Computed values

InGaZnO4 in a low-density amorphous state at 4.75 g/cm³, O atom (bonded to 1 In, 1 Ga and 1 Zn; 3.38 Å from the defect) at interstitial H (charge +1; as a hydroxyl; nearest metals In at 2.6 Å, In at 2.6 Å, Zn at 3.7 Å, Zn at 3.7 Å and Zn at 3.8 Å); r2SCAN meta-GGA (remark: not checked against measurements; a learned potential made the glass; without the cell's charged background, about 0.2 eV higher per unit of positive charge; with the core hole its sign may differ); initial-state O 1s core-level shift (CLS) from the mean O binding energy in the defect-free film 0.51 eV; initial-state chemical shift of the O 1s XPS binding energy from the same atom's defect-free value 0.79 eV